First-principles data

Formula; Space group; Case; Theory; Remark; Result
amorphous HfO2 film surface with an areal OH density of 6.7/nm²; -; reaction O-H* + MoO2Br2 → O-MoO2Br* + HBr, surface cell area 1.19 nm², p = 10 Pa; transition-state theory on ωB97M-V//r2SCAN+rVV10; "r2SCAN+rVV10 missed its lab check on sticking probabilities; one patch of a glass that a learned potential made; with estimated vibrations"; "log10 of the net rate per site in s⁻¹, ignoring competing reactions (150 °C) 0.9; log10 of the net rate per site in s⁻¹, ignoring competing reactions (250 °C) 3.1; log10 of the net rate per site in s⁻¹, ignoring competing reactions (350 °C) 4.0; log10 of the net rate per site in s⁻¹, ignoring competing reactions (450 °C) 4.0"
the gas-phase dissociative ionization e⁻ + GaH3(CO) → GaH3 + CO⁺ + 2 e⁻; -; -; CCSD(T)//ωB97X-D3(BJ); not checked against measurements; thermochemical threshold energy at 0 K 14.28 eV
clean TiN(100) surface; -; "reaction Ru(EtCp)(dmpd) → Ru(dmpd)* + EtCp* (Ru(EtCp)(dmpd) = (2,4-dimethylpentadienyl)(ethylcyclopentadienyl)ruthenium) at a full inhibitor layer of 3-hexyne (bound by hexyne → C6H9* + ½ H2; 2.8 per nm²), 1.78 nm² supercell"; r2SCAN+rVV10; "not checked against measurements; a surface atom is drawn up, over an unknown barrier; from a constrained structure, not a true saddle"; "transition-state energy (relative to the separated reactants) 4.23 eV; activation barrier (from the adsorbed state) 5.08 eV; shift of the transition-state energy by the inhibitor (inhibited less uninhibited surface, each at its best site) 3.96 eV"
amorphous In-Zn-O with In:Zn = 1:1; -; "O atom (bonded to 1 In and 3 Zn; 2.56 Å from the defect) at interstitial H (charge -1; as H on metal; nearest metals Zn at 1.8 Å, In at 1.9 Å, Zn at 2.0 Å, Zn at 3.0 Å and In at 3.1 Å)"; r²SCAN; "such values missed their lab check; a learned potential made the glass; it may ionize in a larger cell; usually not the lowest form at this charge; the sign means little, as η is near 1"; "quadrupole coupling C_Q of ¹⁷O -1.86 MHz; field-gradient asymmetry η 0.93"
initially bare Al(111), after adsorbing 3.6 I per nm²; -; 0.83 nm² cell; r2SCAN+rVV10; -; "mean Bader charge before the modification (surface Al bonded to 1 I of the added atoms) 0.01 e; mean Bader charge after the modification (surface Al bonded to 1 I of the added atoms) 0.33 e; mean length of the intact back bonds to Al before the modification (surface Al bonded to 1 I of the added atoms) 2.833 Å; mean length of the intact back bonds to Al after the modification (surface Al bonded to 1 I of the added atoms) 2.852 Å"
Rh(111) with adsorbed CH3NC; -; -; optB88-vdW//rev-vdW-DF2; the same calculation in rev-vdW-DF2 missed its lab check; formation energy (against CH4(g), NH3(g) and H2(g)) 2.09 eV
polar orthorhombic (Pca21) HfO2 with Be on 6.25% of the cation sites and compensating vacancies on 3.12% of the O sites; -; stress-free, one quasi-random Hf30Be2O62 cell, single domain, axis 1 the long one and 3 along the polarization as counted from fluorite; HSE06; not checked against measurements; "piezoelectric constant d33 -1.3 pm/V; piezoelectric constant d31 -4.5 pm/V; piezoelectric constant d32 -1.4 pm/V; piezoelectric constant d15 -1.6 pm/V; piezoelectric constant d24 8.2 pm/V; piezoelectric constant d33,f of a clamped film (along c) -2.86 pm/V"
elementary step CH3CH2CH* + * → CH3CH2C* + H* on Al3Ta(110) with Al termination; -; -; RPBE//rev-vdW-DF2; not checked against measurements; reaction energy (each species adsorbed separately) 0.73 eV
gas-phase dissociative electron attachment e⁻ + CH2C≡CH → C2H + CH2⁻; -; parent molecule: propargyl radical; r2SCAN-D4//ωB97X-D3(BJ); not checked against measurements; thermochemical threshold energy at 0 K 5.73 eV
OH-covered a-InGaZnO4 with 6.9 OH nm⁻²; -; "reaction O-AlMe(OiPr)* + H2O → O-Al(OH)(OiPr)* + CH4 (co-reactant's ligand exchange; following O-H* + AlMe2(OiPr) → O-AlMe(OiPr)* + CH4; the grafted Al is bonded to two O of the surface), 1.16 nm² surface cell"; r2SCAN+rVV10; one patch of a glass that a learned potential made; "H-C distance at the transition state (a bond that the reaction forms) 1.53 Å; Al-O distance at the transition state (a bond that the reaction forms) 1.90 Å; O-H distance at the transition state (a bond that the reaction breaks) 1.13 Å; Al-C distance at the transition state (a bond that the reaction breaks) 2.19 Å; lower bound on the transition state's imaginary frequency 906 cm-1"
ZrSiO4; I41/amd; P on Zr's site; r²SCAN; -; "distance from the P atom to its nearest neighbour, O (charge -3) 1.81 Å; displacement of the P atom from the lattice site (charge -3) 0.50 Å"
[Pb(C2H6O7P2)(H2O)3] in water; -; "roughly square pyramidal, singlet, ligand bound by 2 phosphoryl O, protonated at alcohol O and phosphoryl O ×2; ligand, in any protonation state: 1-hydroxyethane-1,1-diphosphonate"; B3LYP-D4/C-PCM with no outer waters; -; "shortest bond length from Pb to the ligand's phosphoryl O 2.440 Å; longest bond length from Pb to the ligand's phosphoryl O 2.497 Å; shortest bond length from Pb to water 2.617 Å; longest bond length from Pb to water 2.726 Å"